First-principles data

Compound & Space group & System & Theory & Remark & Result \\
\hline
Ru4Ni5 & I4/mmm & - & HSE06 & - & mean atomic volume 12 Å^3/atom \\
2H-cuprous aluminate & P6$_{3}$/mmc & uniaxial [11-20] strain of +2.4% & QSGW & - & theoretical lowest direct bandgap 4.921 eV \\
tetragonal Ti$_{4}$TaAl$_{5}$ & P4/mmm & - & r2SCAN & - & electronic density of states near the Fermi level (within about 0.2 eV) 0.718 states/eV per atom \\
orthorhombic V$_{2}$ZnO & Cmcm & constrained to the Ti$_{2}$ZnO lattice & HSE06 & - & electronic density of states near the Fermi level (within about 0.2 eV) 0.304 states/eV per atom \\
monoclinic Nb$_{3}$VN$_{5}$ & Cm & - & r2SCAN & - & mean atomic volume 11 Å^3/atom \\
orthorhombic Sn$_{2}$BiSbS$_{5}$ & Cmc2$_{1}$ & - & r2SCAN & - & formation energy per atom -0.3 eV/atom \\
CrNiAl2 & P4/mmm & - & LDA & doubtful: it includes the strain energy of another functional's geometry & formation energy per atom -0.3 eV/atom \\
orthorhombic indium tantalate (InTaO$_{4}$) & Cmcm & (001) in-plane biaxial strain of -0.8% & M06-SX & - & theoretical electronic band gap 5.1 eV \\
monoclinic Ba$_{2}$La$_{2}$Cu$_{2}$Se$_{3}$S$_{3}$ & Pm & (001) in-plane biaxial strain of +1.5% & r2SCAN & - & electron band mass 0.60 m_e \\
monoclinic Mn$_{3}$FeB$_{3}$C & Pm & under biaxial strain of +2.4% in the (001) plane, other dimensions fixed & PBEsol & - & magnetic moment per atom 0.8 μ_B/atom \\
orthorhombic VWB$_{2}$ & Amm2 & - & TM & - & electronic density of states near the Fermi level (within about 0.2 eV) 0.439 states/eV per atom; average v$_{F}$ 4.727 10⁵ m/s \\
rhombohedral CsO$_{3}$Cl & R3m & - & AM05 & - & theoretical electronic band gap 4.9 eV \\
tetragonal strontium peroxide (SrO$_{2}$) & I4/mmm & under uniaxial strain of +2% in the [100] direction, other dimensions fixed & r2SCAN+SOC & - & E$_{strain}$ 2.965 meV per atom; axial stress under uniaxial loading (tensile positive) 3.374 GPa \\
tetragonal ScZrBi & I4/mmm & - & MACE-MPA-0 (machine-learned potential) & - & mean atomic volume 24 Å^3/atom \\
tetragonal Nb$_{2}$MoRu & P4/mmm & - & LDA & - & electronic density of states near the Fermi level (within about 0.2 eV) 0.503 states/eV per atom \\
tetragonal Y$_{2}$CuZn$_{4}$Ga$_{3}$ & P-4m2 & - & HSE06 & - & softest optical mode frequency at q = 0 (negative if unstable) 57.89 cm⁻¹ \\
monoclinic barium orthosilicate (Ba$_{2}$SiO$_{4}$) & P2$_{1}$/m & under biaxial strain of -3.6% in the (100) plane, other dimensions fixed & r2SCAN50 & - & theoretical lowest direct bandgap 9.657 eV \\
tetragonal Rb$_{2}$MoOCl$_{5}$ & I4mm & constrained to the Cs$_{2}$MoOCl$_{5}$ lattice & PBEsol & - & magnetic moment per atom 0.1 μ_B/atom \\
orthorhombic Ag$_{2}$HgSiS$_{4}$ & Pmn2$_{1}$ & (001) in-plane biaxial strain of -3% & GW (G₀W₀@PBEsol) & - & optical absorption threshold at 10 per micron 2.756 eV; reflectance at 589 nm 23.32 %; index of refraction at 589 nm 2.861; imaginary refractive index (589 nm) 0.127; index of refraction at 193 nm 2.340; imaginary refractive index (193 nm) 1.573 \\
monoclinic Zr$_{2}$NbW$_{8}$ & C2/m & at 6 gigapascals & PET-OMat-S (machine-learned potential) & - & mean atomic volume 17 Å^3/atom \\
trigonal SrTlO$_{6}$I & P312 & - & MACE-MPA-0 (machine-learned potential) & - & arithmetic mean of the Voigt and Reuss shear moduli 29.06 GPa; E$_{VRH}$ 76.40 GPa; C11 147.8 GPa; C12 88.95 GPa; C13 35.23 GPa; C33 72.44 GPa \\
orthorhombic MgZn$_{3}$S$_{2}$Se$_{2}$ & Pmm2 & - & LDA & - & theoretical lowest direct bandgap 1.941 eV \\
tetragonal Ti$_{5}$Co$_{3}$ & P4/mmm & at 6 gigapascals & r2SCAN & - & lattice parameter along the a axis 2.956 Å; c-axis lattice parameter 12.49 Å; calculated density 6.331 g/cm³; mean nearest-neighbor separation 2.560 Å; shortest Co nearest-neighbour distance 2.548 Å; longest Co bond length in the first coordination shell 2.956 Å \\
trigonal SrCd$_{2}$As$_{2}$ & P-3m1 & - & PBEsol & - & softest optical mode frequency at q = 0 (negative if unstable) 61.72 cm⁻¹ \\